First-principles data

Calculations on B2 IrAl with r2SCAN + Boltzmann transport (remark: this method missed its lab check) yield a phonon-limited resistivity at 295 K of 3.15 μΩ cm, a phonon-limited resistivity at 373 K of 4.15 μΩ cm and a phonon-limited resistivity at 673 K of 7.70 μΩ cm.
With DFT (r2SCAN), we obtain for an O atom (bonded to 1 In and 2 Ga; 3.39 Å from the defect) at interstitial H (charge +1; as a hydroxyl; nearest metals Ga at 2.4 Å, In at 2.7 Å, In at 2.7 Å, Ga at 2.9 Å and Ga at 3.1 Å) in amorphous 4:1:1 indium-gallium-zinc oxide (remark: such values missed their lab check; a learned potential made the glass) a quadrupole coupling C_Q of ¹⁷O of 4.52 MHz and a field-gradient asymmetry η of 0.71.
With r2SCAN+rVV10, we obtain for the antipolar Pbca phase of Hf0.5Zr0.5O2 with Sc substituted on 6.25% of the cation sites and 1.56% of the O sites vacant for charge compensation (stress-free, Hf15Zr15Sc2O63 SQS supercell, one configuration) (remark: not checked against measurements) a shortest edge of the pseudocubic cell of 5.013 Å, a middle edge of the pseudocubic cell of 5.077 Å and a longest edge of the pseudocubic cell of 5.232 Å.
With HSE06 on r2SCAN geometries, we obtain for an O atom (bonded to 1 In, 1 Ga and 1 Zn; to 2 In and 1 Ga without the defect; 3.59 Å from the defect) at interstitial H (charge -1; as a hydroxyl; nearest metals Ga at 2.4 Å, In at 2.6 Å, In at 2.6 Å, In at 2.6 Å and In at 2.9 Å) in amorphous 2:2:1 indium-gallium-zinc oxide (remark: such values missed their lab check; a learned potential made the glass; it may ionize in a larger cell; metals trap two of the electrons, and in HSE06 such forms are almost never as stable as charge +1) a quadrupole coupling C_Q of ¹⁷O of 5.20 MHz.
Calculations on a shorted metal-ferroelectric-metal structure of Pca2_1 Hf0.5Zr0.5O2(001) with W(110) as top and bottom electrodes (8 cation planes thick, ordered alloy, bcc W strained to fit the film, abrupt single-domain model, polarization counted from cubic fluorite, with Ti in place of all the outermost cations at its top interface, polarized toward the top interface) with RPBE on r2SCAN+rVV10 geometries (remark: not checked against measurements) yield a shift of the top interface's electron barrier from the stoichiometric interface's of 0.07 eV.
Calculations on an O vacancy with added H near the interface of amorphous Al2O3 on amorphous InGaZnO4 (0.2 Å into the amorphous InGaZnO4 from interface 1) with hybrid DFT (HSE06) (remark: one site in one model; a lower structure may be missing; the passivant doesn't stay bonded at the defect; its depth differs with its charge; not checked against measurements) yield a binding energy (positive if bound) relative to a free H atom (charge +2 before and after) of 1.46 eV, a binding energy (positive if bound) relative to a free H atom (Fermi level at the VBM of amorphous InGaZnO4) of 5.39 eV and a binding energy (positive if bound) relative to a free H atom (Fermi level at mid-gap of amorphous InGaZnO4) of 4.08 eV.
Calculations on a surface Ti atom (bonded to H and 8 Si, and to C and In of the adsorbate; level with the adsorbate-free surface's top heavy atom) beside reacted InMe3 (split into C2H6In (on Si and Ti) and CH3 (on Si)) on bare C54-TiSi2(001) (coverage 0.64 per nm²) with r2SCAN+rVV10 (remark: the thin slab distorts; the surface is metastable, as it has a lower form; other products may be lower) yield a bond length Ti-H of 2.12 Å, a shortest bond length Ti-Si of 2.57 Å, a longest bond length Ti-Si of 3.07 Å, a bond length Ti-C (to the adsorbate) of 2.46 Å and a bond length Ti-In (to the adsorbate) of 2.97 Å.
With HSE06 on r2SCAN geometries, we obtain for an H atom (of a hydroxyl; nearest O at 0.976 and 1.93 Å; its O has In at 2.22 Å (which has 6 O), In at 2.25 Å (6 O), Zn at 2.32 Å (5 O)) at interstitial H (charge +1; as a hydroxyl; nearest metals Zn at 2.3 Å, In at 2.7 Å, In at 2.7 Å, In at 2.8 Å and Zn at 3.0 Å) in amorphous InGaZnO4 generated with a cooling rate of 3 K/ps (remark: such values missed their lab check, which had only other elements; a learned potential made the glass) a quadrupole coupling C_Q of ²H of 0.268 MHz and a field-gradient asymmetry η of 0.01.